Relaxed structures from a DFT study of O on As's site at the Ga core of the perfect 60° dislocation in GaAs (F-43m)

They can include metastable forms and reference structures, such as a clean host or a free molecule. Learned potentials proposed many of the starting structures, and made any amorphous part.

The defect in the dipole's cell (As287Ga288O, net moment 1 μB), relaxed in r2SCAN:
576
Lattice="18.9511 -19.7375 -0.8986 22.6495 19.7375 0.508 0 0 16.0337" pbc="T T T"
As 24.797 -0.435 -0.224
As 23.013 -3.713 0.012
Ga 18.338 -2.882 -0.003
Ga 25.318 -2.867 0.014
Ga 23.177 -6.174 0.138
As 16.102 -3.758 0.083
As 20.632 -16.861 0.198
Ga 16.014 -16.035 0.204
Ga 23.017 -16.026 0.2
As 23.185 -13.559 0.23
Ga 25.551 -12.762 0.248
As 25.607 -10.27 0.227
Ga 20.918 -9.457 0.216
As 20.869 -6.997 0.159
As 27.964 -6.904 0.203
Ga 16.268 -6.198 0.218
As 30.355 -3.395 0.178
As 16.249 -13.592 0.313
Ga 18.562 -12.747 0.252
As 18.611 -10.293 0.26
Ga 27.954 -9.427 0.267
Ga 30.308 -5.959 0.267
Ga 14.069 -9.485 0.377
As 14.013 -7.064 0.385
Ga 11.648 -3.021 0.412
Ga 32.908 -2.628 0.408
As 11.142 -0.647 0.382
As 11.786 -10.294 0.505
Ga 9.475 -6.37 0.62
As 40.44 -0.439 0.645
As 33.66 -0.183 0.597
As 7.163 -7.051 0.727
As 9.473 -3.988 0.742
Ga 36.027 0.425 0.652
As 36.307 2.871 0.747
Ga 5.174 -2.857 0.873
Ga 1.205 0.438 1.037
Ga 34.469 7.039 0.952
As 5.715 -0.441 1.067
Ga 8.14 0.33 1.064
As 8.822 2.744 1.135
As 32.12 6.469 1.085
As 11.315 6.005 1.25
Ga 29.809 10.279 1.169
As 29.761 3.193 1.262
Ga 11.36 3.453 1.265
Ga 13.651 6.928 1.328
Ga 27.535 7.108 1.292
As 13.656 9.451 1.273
As 27.511 9.52 1.283
Ga 16 10.28 1.347
As 16.064 12.772 1.341
Ga 25.33 13.594 1.344
Ga 30.318 0.829 1.376
Ga 25.458 3.739 1.425
As 18.405 6.154 1.414
As 25.305 6.187 1.377
Ga 20.711 6.982 1.415
As 20.669 9.443 1.381
Ga 22.972 10.282 1.361
As 23.028 12.738 1.38
Ga 18.427 13.559 1.387
As 18.629 16.022 1.44
As 25.506 16.044 1.415
As 14.45 -0.545 1.545
As 16.255 2.835 1.468
As 23.219 2.861 1.525
Ga 18.558 3.686 1.503
Ga 31.856 4.196 1.521
Ga 21.004 16.863 1.454
Ga 16.679 0.385 1.671
Ga 23.622 0.419 1.75
As 21.364 -0.44 1.76
As 28.255 -0.33 1.788
As 19.521 -3.718 2.024
Ga 21.797 -2.882 1.987
As 26.605 -3.65 2.06
Ga 14.936 -2.931 2.07
Ga 28.939 -2.724 2.097
As 17.128 -16.876 2.202
Ga 19.488 -16.024 2.19
As 19.692 -13.568 2.249
Ga 22.028 -12.737 2.231
As 22.086 -10.271 2.222
Ga 24.418 -9.452 2.22
As 17.419 -7.017 2.224
As 24.387 -6.977 2.157
Ga 19.698 -6.173 2.156
Ga 26.714 -6.127 2.181
Ga 15.173 -12.734 2.339
As 29.118 -10.31 2.29
Ga 17.479 -9.463 2.271
As 31.476 -6.868 2.298
As 15.193 -10.3 2.369
Ga 12.874 -6.268 2.408
Ga 33.846 -6.073 2.419
As 12.754 -3.855 2.395
As 34.004 -3.567 2.448
Ga 10.643 -9.523 2.539
Ga 36.455 -2.855 2.544
As 10.616 -7.125 2.595
Ga 32.45 0.694 2.564
As 37.011 -0.437 2.671
Ga 39.372 0.418 2.663
Ga 6.075 -6.208 2.758
Ga 8.465 -3.095 2.789
Ga 35.424 3.795 2.833
As 6.163 -3.777 2.853
As 35.527 6.21 2.946
As 2.279 -0.416 3.036
As 9.055 -0.728 3.091
Ga 4.656 0.432 3.07
As 5.2 2.862 3.099
As 33.155 3.016 3.056
Ga 7.651 3.621 3.133
As 7.757 6.114 3.157
Ga 10.138 6.896 3.231
Ga 30.954 7.162 3.16
As 30.956 9.552 3.17
As 12.671 2.706 3.31
Ga 28.687 3.943 3.318
As 28.683 6.348 3.288
Ga 12.487 10.333 3.254
Ga 26.385 10.322 3.304
As 26.423 12.753 3.337
Ga 13.152 0.235 3.428
Ga 14.993 3.638 3.429
As 14.879 6.125 3.357
As 21.88 6.159 3.429
Ga 17.208 6.969 3.404
Ga 24.157 7.006 3.386
As 17.179 9.449 3.36
As 24.111 9.456 3.361
Ga 19.511 10.264 3.384
As 19.574 12.729 3.391
Ga 21.903 13.563 3.394
As 22.103 16.02 3.449
Ga 24.438 16.889 3.436
As 19.771 2.858 3.534
As 26.551 2.914 3.476
Ga 22.046 3.703 3.514
As 17.901 -0.446 3.725
Ga 20.161 0.41 3.723
Ga 27.06 0.505 3.737
As 24.832 -0.425 3.796
As 23.018 -3.707 4.021
Ga 18.339 -2.881 4.007
Ga 25.323 -2.863 4.021
Ga 23.181 -6.17 4.146
As 16.103 -3.755 4.092
As 20.616 -16.855 4.188
Ga 16.099 -16.041 4.25
Ga 23.006 -16.025 4.198
As 23.18 -13.559 4.235
As 25.603 -10.274 4.234
Ga 20.925 -9.453 4.225
As 20.874 -6.992 4.168
As 27.956 -6.916 4.209
Ga 16.269 -6.195 4.228
As 30.327 -3.423 4.176
As 16.266 -13.587 4.325
Ga 25.547 -12.765 4.254
Ga 18.571 -12.742 4.264
As 18.619 -10.287 4.269
Ga 27.95 -9.435 4.274
Ga 30.295 -5.977 4.27
Ga 14.07 -9.481 4.391
As 14.013 -7.06 4.395
Ga 11.65 -3.021 4.421
As 11.144 -0.646 4.392
As 11.784 -10.287 4.522
Ga 32.857 -2.711 4.463
Ga 9.479 -6.371 4.63
As 33.421 -0.276 4.608
Ga 35.863 0.439 4.639
As 7.162 -7.04 4.745
As 40.446 -0.438 4.653
As 9.476 -3.989 4.75
As 36.434 2.86 4.806
Ga 5.176 -2.863 4.886
Ga 1.208 0.443 5.044
Ga 34.437 7.047 4.977
As 5.716 -0.445 5.077
Ga 8.14 0.328 5.072
As 8.82 2.744 5.143
Ga 32.111 3.971 5.092
As 32.125 6.36 5.1
As 29.877 3.133 5.247
Ga 29.804 10.295 5.205
Ga 11.358 3.453 5.273
As 11.314 6.006 5.257
Ga 13.65 6.929 5.335
Ga 27.54 7.104 5.309
As 13.655 9.453 5.279
As 27.511 9.518 5.299
Ga 15.996 10.29 5.345
As 16.056 12.786 5.332
As 18.407 6.155 5.426
As 25.304 6.191 5.396
Ga 20.715 6.981 5.43
As 20.671 9.442 5.391
Ga 22.975 10.279 5.375
As 23.03 12.736 5.391
Ga 18.423 13.56 5.393
Ga 25.332 13.591 5.36
As 18.623 16.022 5.442
As 25.507 16.042 5.427
As 16.261 2.836 5.479
As 23.2 2.857 5.547
Ga 18.566 3.688 5.516
Ga 25.427 3.745 5.478
Ga 20.999 16.864 5.458
As 14.452 -0.543 5.556
Ga 16.682 0.386 5.683
As 21.366 -0.442 5.769
As 28.265 -0.361 5.799
Ga 23.624 0.417 5.757
As 19.522 -3.717 6.033
Ga 21.798 -2.883 5.996
As 26.606 -3.656 6.07
Ga 14.937 -2.929 6.08
Ga 28.952 -2.771 6.123
Ga 30.249 0.902 6.089
As 17.189 -16.886 6.237
Ga 19.525 -16.023 6.211
Ga 22.033 -12.734 6.241
As 22.09 -10.269 6.232
Ga 24.421 -9.452 6.229
As 17.421 -7.015 6.233
As 24.388 -6.977 6.167
Ga 19.7 -6.172 6.165
Ga 26.715 -6.135 6.191
As 19.702 -13.565 6.26
Ga 15.178 -12.731 6.346
As 29.115 -10.315 6.298
Ga 17.483 -9.46 6.279
As 31.472 -6.88 6.304
As 15.198 -10.298 6.379
Ga 12.873 -6.266 6.418
Ga 33.85 -6.111 6.437
As 12.755 -3.854 6.405
As 34.01 -3.626 6.468
Ga 36.447 -2.861 6.547
Ga 10.639 -9.521 6.553
As 10.616 -7.124 6.608
As 36.955 -0.429 6.631
Ga 39.345 0.418 6.649
Ga 32.567 0.716 6.732
Ga 6.078 -6.216 6.782
Ga 8.466 -3.098 6.798
Ga 35.453 3.785 6.842
As 6.164 -3.783 6.867
As 35.536 6.206 6.95
As 2.279 -0.411 7.042
As 33.172 3.067 7.029
As 9.054 -0.73 7.099
Ga 4.655 0.436 7.077
As 5.189 2.866 7.103
Ga 7.644 3.621 7.139
Ga 30.987 7.117 7.136
As 7.754 6.113 7.165
Ga 10.135 6.892 7.239
As 30.965 9.516 7.176
As 12.669 2.706 7.317
Ga 28.752 3.921 7.274
As 28.708 6.325 7.285
Ga 12.484 10.326 7.261
Ga 26.393 10.309 7.325
Ga 13.149 0.234 7.436
Ga 14.99 3.638 7.436
As 14.877 6.126 7.364
As 21.886 6.158 7.445
Ga 17.203 6.974 7.41
Ga 24.164 7.005 7.407
As 17.173 9.456 7.363
As 24.113 9.455 7.377
Ga 19.506 10.265 7.39
As 19.57 12.73 7.395
As 26.426 12.743 7.352
Ga 21.899 13.565 7.399
Ga 24.434 16.895 7.441
As 26.598 2.911 7.48
Ga 22.055 3.701 7.545
As 22.099 16.023 7.455
As 19.777 2.859 7.553
As 17.909 -0.444 7.736
Ga 20.172 0.411 7.738
As 24.827 -0.435 7.807
Ga 27.048 0.492 7.762
As 23.019 -3.708 8.031
Ga 18.341 -2.88 8.016
Ga 25.327 -2.872 8.035
As 16.105 -3.754 8.102
As 20.629 -16.857 8.213
Ga 23.014 -16.025 8.215
As 23.182 -13.559 8.247
As 25.603 -10.274 8.244
Ga 20.926 -9.452 8.235
As 20.875 -6.992 8.177
As 27.957 -6.919 8.22
Ga 16.27 -6.195 8.237
Ga 23.182 -6.171 8.156
As 30.338 -3.436 8.198
Ga 16.124 -16.039 8.261
As 16.273 -13.585 8.333
Ga 25.548 -12.765 8.264
Ga 18.576 -12.741 8.274
As 18.622 -10.286 8.278
Ga 27.951 -9.438 8.284
Ga 30.3 -5.99 8.282
Ga 14.069 -9.483 8.399
As 14.014 -7.061 8.404
Ga 11.648 -3.024 8.431
As 11.142 -0.649 8.4
As 11.787 -10.295 8.529
Ga 32.881 -2.75 8.476
Ga 9.475 -6.374 8.64
As 40.428 -0.436 8.646
As 33.533 -0.337 8.674
Ga 35.932 0.431 8.664
As 7.169 -7.074 8.76
As 9.473 -3.991 8.761
As 36.469 2.858 8.814
Ga 5.174 -2.855 8.891
Ga 1.199 0.444 9.045
Ga 34.445 7.036 8.981
As 5.716 -0.439 9.082
Ga 8.14 0.33 9.08
As 8.817 2.745 9.149
Ga 32.126 3.963 9.061
As 32.134 6.349 9.107
Ga 29.825 10.249 9.221
As 29.896 3.119 9.257
Ga 11.356 3.453 9.28
As 11.312 6.005 9.265
Ga 13.649 6.927 9.344
Ga 27.574 7.061 9.322
As 13.654 9.45 9.288
As 27.527 9.484 9.311
As 18.401 6.156 9.43
As 25.324 6.18 9.409
Ga 20.708 6.983 9.436
As 20.665 9.444 9.397
Ga 15.997 10.28 9.359
Ga 22.969 10.282 9.38
As 23.026 12.739 9.396
As 16.058 12.771 9.353
Ga 18.421 13.557 9.399
Ga 25.327 13.598 9.362
As 18.621 16.02 9.445
As 25.505 16.048 9.43
As 16.253 2.835 9.486
Ga 18.556 3.688 9.523
Ga 25.495 3.735 9.504
Ga 20.995 16.864 9.466
As 14.448 -0.546 9.562
As 23.248 2.861 9.566
Ga 16.676 0.385 9.688
As 21.386 -0.436 9.784
As 28.285 -0.361 9.816
Ga 23.652 0.419 9.785
As 19.526 -3.715 10.042
Ga 21.803 -2.879 10.007
As 26.61 -3.656 10.083
Ga 14.934 -2.933 10.088
Ga 28.958 -2.771 10.138
Ga 30.3 0.874 10.059
Ga 19.521 -16.024 10.231
As 22.088 -10.269 10.242
Ga 24.42 -9.452 10.239
As 17.422 -7.015 10.241
As 24.389 -6.977 10.176
Ga 19.701 -6.17 10.174
Ga 26.717 -6.135 10.201
As 17.181 -16.885 10.264
As 19.699 -13.566 10.273
Ga 22.032 -12.735 10.253
As 29.115 -10.315 10.308
Ga 17.482 -9.461 10.287
As 31.474 -6.884 10.319
Ga 15.175 -12.735 10.351
As 15.199 -10.301 10.386
Ga 12.871 -6.273 10.427
As 12.752 -3.859 10.414
Ga 33.851 -6.115 10.457
As 34.014 -3.628 10.499
Ga 10.637 -9.53 10.556
As 10.613 -7.132 10.615
Ga 36.456 -2.874 10.558
As 37.001 -0.451 10.649
Ga 39.371 0.415 10.666
Ga 32.611 0.701 10.718
Ga 6.075 -6.208 10.775
Ga 8.464 -3.095 10.806
Ga 35.471 3.772 10.834
As 6.162 -3.777 10.869
As 2.278 -0.412 11.043
As 33.194 3.052 11
As 35.538 6.198 10.96
As 9.053 -0.728 11.107
Ga 4.654 0.437 11.082
As 5.197 2.866 11.116
Ga 7.648 3.621 11.149
As 7.756 6.113 11.175
Ga 10.136 6.893 11.249
Ga 31.024 7.038 11.178
As 30.982 9.457 11.202
As 12.667 2.705 11.325
As 28.736 6.277 11.313
Ga 12.485 10.323 11.272
Ga 26.385 10.319 11.31
As 26.423 12.752 11.348
Ga 13.149 0.234 11.444
Ga 14.987 3.638 11.445
Ga 28.868 3.862 11.37
As 14.875 6.125 11.373
As 21.881 6.159 11.445
Ga 17.203 6.97 11.419
Ga 24.159 7.005 11.404
As 17.175 9.449 11.375
As 24.11 9.456 11.377
Ga 19.505 10.265 11.398
As 19.57 12.73 11.403
Ga 21.899 13.565 11.406
Ga 24.435 16.894 11.448
As 26.67 2.909 11.522
Ga 22.05 3.702 11.538
As 22.101 16.023 11.459
As 19.772 2.859 11.551
As 17.9 -0.448 11.739
Ga 20.159 0.409 11.736
As 24.88 -0.42 11.832
Ga 27.128 0.494 11.822
As 23.025 -3.703 12.039
Ga 18.338 -2.883 12.023
Ga 25.333 -2.863 12.049
As 16.102 -3.759 12.109
As 20.634 -16.858 12.226
Ga 23.017 -16.025 12.225
Ga 20.923 -9.453 12.245
As 20.874 -6.992 12.186
As 27.958 -6.915 12.23
Ga 16.267 -6.199 12.246
Ga 23.183 -6.168 12.165
As 30.338 -3.431 12.215
Ga 16.098 -16.041 12.287
As 16.259 -13.592 12.343
As 23.184 -13.558 12.256
Ga 25.55 -12.764 12.273
Ga 18.568 -12.745 12.286
As 18.617 -10.29 12.287
As 25.605 -10.273 12.253
Ga 27.952 -9.434 12.294
Ga 30.301 -5.984 12.292
Ga 14.069 -9.489 12.407
As 14.012 -7.067 12.413
Ga 11.648 -3.022 12.437
As 11.142 -0.647 12.408
As 11.784 -10.293 12.535
Ga 32.873 -2.734 12.502
Ga 9.475 -6.371 12.645
As 40.457 -0.442 12.655
As 33.54 -0.303 12.691
Ga 35.95 0.416 12.659
As 7.164 -7.053 12.753
As 9.473 -3.989 12.767
As 36.433 2.842 12.828
Ga 5.172 -2.856 12.898
Ga 34.443 7.046 12.987
As 5.711 -0.439 13.09
Ga 8.137 0.33 13.088
Ga 1.216 0.442 13.055
As 8.819 2.744 13.16
Ga 32.296 3.796 13.163
As 32.181 6.228 13.162
Ga 29.813 10.278 13.197
Ga 11.357 3.452 13.29
As 11.313 6.005 13.275
Ga 27.544 7.1 13.286
As 13.654 9.45 13.299
As 27.515 9.514 13.296
As 30.025 3.038 13.395
As 18.403 6.155 13.439
As 25.311 6.18 13.403
Ga 13.649 6.927 13.354
Ga 20.71 6.983 13.441
As 20.666 9.445 13.405
Ga 15.999 10.276 13.371
Ga 22.97 10.283 13.385
As 23.026 12.74 13.403
As 16.063 12.766 13.366
Ga 18.426 13.554 13.411
Ga 25.328 13.595 13.368
As 25.504 16.046 13.439
As 16.255 2.835 13.493
Ga 18.558 3.687 13.527
Ga 25.466 3.73 13.491
As 18.634 16.015 13.456
Ga 21.007 16.86 13.474
As 14.449 -0.544 13.57
As 23.223 2.858 13.555
Ga 16.678 0.385 13.696
As 21.361 -0.445 13.777
Ga 23.618 0.415 13.766
As 28.408 -0.315 13.873
As 19.517 -3.726 14.049
Ga 21.794 -2.887 14.012
As 26.616 -3.642 14.091
Ga 14.935 -2.931 14.095
Ga 19.52 -16.023 14.239
As 22.09 -10.268 14.25
Ga 24.422 -9.449 14.247
As 17.41 -7.035 14.249
As 24.392 -6.972 14.185
Ga 19.69 -6.183 14.181
Ga 26.719 -6.122 14.21
Ga 28.961 -2.739 14.155
As 17.18 -16.889 14.27
As 19.701 -13.566 14.28
Ga 22.034 -12.734 14.26
As 29.117 -10.312 14.317
Ga 17.459 -9.488 14.295
As 31.476 -6.875 14.329
Ga 15.122 -12.797 14.36
As 15.169 -10.345 14.393
Ga 12.873 -6.268 14.433
As 12.753 -3.855 14.421
Ga 33.854 -6.113 14.465
As 34.036 -3.626 14.494
O 33.387 2.914 14.509
Ga 10.64 -9.52 14.56
As 10.615 -7.124 14.622
Ga 36.477 -2.863 14.565
As 37.034 -0.442 14.652
Ga 39.39 0.409 14.665
Ga 30.344 0.917 14.673
Ga 32.818 1.02 14.675
Ga 6.074 -6.208 14.781
Ga 8.464 -3.095 14.814
Ga 35.174 3.638 14.766
As 6.161 -3.776 14.876
As 35.457 6.096 14.954
As 9.053 -0.728 15.115
As 2.278 -0.414 15.059
Ga 4.654 0.436 15.095
As 5.199 2.865 15.126
Ga 30.966 7.109 15.099
Ga 7.65 3.621 15.159
Ga 28.766 3.995 15.25
As 7.757 6.114 15.184
As 30.969 9.511 15.174
As 12.669 2.706 15.334
As 28.678 6.379 15.291
Ga 10.137 6.894 15.258
Ga 12.486 10.329 15.282
Ga 26.386 10.315 15.318
As 14.877 6.125 15.382
Ga 17.205 6.97 15.429
Ga 24.159 7.009 15.405
As 17.177 9.449 15.386
As 24.109 9.458 15.383
Ga 19.508 10.264 15.408
As 19.573 12.73 15.416
As 26.423 12.749 15.357
Ga 21.901 13.564 15.417
Ga 13.15 0.234 15.453
As 26.635 2.895 15.482
Ga 14.99 3.637 15.453
Ga 22.045 3.701 15.539
As 21.882 6.158 15.451
As 22.102 16.022 15.473
Ga 24.436 16.892 15.459
As 19.769 2.857 15.557
As 17.903 -0.447 15.748
Ga 20.164 0.409 15.745
Ga 27.034 0.44 15.764
